With r²SCAN, we obtain for intermetallic Au6In2Ag (space group No. 12) a ΔHf of -0.1 eV/atom.

Calculations on intermetallic Sr2In6Pb (space group No. 164) with OFR2 (remark: doubtful: it includes the strain energy of another functional's geometry) yield a ΔHf of -0.4 eV/atom.

With r²SCAN+rVV10, we obtain for cobalt aluminum chloride (CoAlCl6) (space group No. 12) a ΔHf of -1.4 eV/atom.

Calculations on As4HfNi3PdZr2 (space group No. 6) with BEEF-vdW (remark: doubtful: it includes the strain energy of another functional's geometry) yield a ΔHf of -0.7 eV/atom.

With GGA-PBEsol, we obtain for intermetallic Mn3Ni (space group No. 139) a ΔHf of 0.0 eV/atom.

With optPBE-vdW, we obtain for Pt4Se8TaTe2 (space group No. 156) a ΔHf of -0.4 eV/atom.

Calculations on cesium magnesium zinc arsenide (CsMgZn3As3) (space group No. 25) with r²SCAN yield a ΔHf of -0.5 eV/atom.

Calculations on iron aluminum silicide (Fe9Al2Si) (space group No. 164) with PET-OMat-S (machine-learned potential) yield a ΔHf of -0.2 eV/atom.